r2SCAN+U gives CrNiO<sub>5</sub>P (No. 15) (for T = 300 K) a median free path (heat carriers) of 41 nm, a median speed (heat carriers) of 4.1 km/s and a median lifetime (heat carriers) of 11 ps.

r2SCAN gives Mn<sub>2</sub>P<sub>2</sub>S<sub>7</sub> (No. 5) (for T = 600 K) a median free path (heat carriers) of 19 nm, a median speed (heat carriers) of 2.3 km/s and a median lifetime (heat carriers) of 7.7 ps.